Calculated properties

Calculations on TaSeS [No. 160] (1 + 1 superlattice) with r2SCAN+D3(BJ) yield a calculated density of 7.816 g/cm^3, an average nearest-neighbor distance of 2.508 angstrom, an a-axis lattice constant of 3.385 angstrom, a lattice parameter c of 18.75 angstrom, a mean Se–neighbor distance (3 nearest neighbors) of 2.596 angstrom and a mean S–neighbor distance (3 nearest neighbors) of 2.463 angstrom.
Calculations on lanthanum zirconium scandium silicide (LaZrScSi) [No. 12] (2 + 2 superlattice) with r2SCAN yield an E$_{form}$ of -0.5 eV atom⁻¹.
Calculations on Zr3CuAuIn [P4/mmm] (1 + 1 superlattice) with BEEF-vdW yield an E$_{form}$ of -0.3 eV atom⁻¹.
With PBEsol, we obtain for the La-Y-Mn-Rh compound LaYMnRh$_{2}$ [No. 59] (2 + 2 superlattice) a magnetic moment of 0.7 μB per atom.
Calculations on palladium silicide (Pd$_{2}$Si) [No. 225] with r2SCAN yield an electronic DOS in a window of about ±0.4 eV centered on the Fermi energy of 0.469 states/eV per atom.
With PET-MAD-S 1.6 (machine-learned potential), we obtain for Cu2InAlS2TeSe [P1] (1 + 1 superlattice) an E$_{form}$ of -0.7 eV atom⁻¹.
With SevenNet-0 (machine-learned potential), we obtain for Li4CaPbP2H2 [C2/m] (2 + 2 superlattice) a volume of 16 Å^3/atom.
Calculations on calcium copper zinc germanide (Ca$_{2}$CuZn$_{4}$Ge$_{3}$) [No. 115] with LDA yield an E$_{form}$ of -0.4 eV atom⁻¹.